Simulation summary

* Cs2InScS4 (space group P-3m1): GGA-PBEsol modulus of rigidity (Hill average) 26.20 GPa, Hill Young's modulus E_H 66.70 GPa, second-order elastic constant C11 81.50 GPa, second-order elastic constant C12 32.76 GPa, second-order elastic constant C13 28.28 GPa
* Ge5Si3 (space group R3m, No. 160), +2.4% strain along the [11-20] axis, no transverse cell relaxation: Tersoff (force field) lowest ω_opt(Γ) (< 0 if imaginary) 77.42 cm-1